We ran hybrid DFT (HSE06) on NbCoNiAl (space group F-43m) (at 4.5 GPa) and found that its theoretical E_g is 0.00 eV.
We ran hybrid DFT (HSE06) on Ga3AlAs3P (space group R3m) and found that its theoretical E_g is 1.62 eV.